Computed values

Q: What does DD-PBE0 on HSE06 geometries give for a Ca_Ga-Sc_Ga pair in α-GaN (charge +1, spin 1, about Cs symmetry, nucleus: Ga with 4 N at 1.92 to 1.96 Å, 1.96 Å from the atom with the most spin, mean of 2 alike)?
A: The C_Q(⁶⁹Ga) is 20.6 MHz and the atomic spin population (Voronoi partitioning) is -0.007 electrons.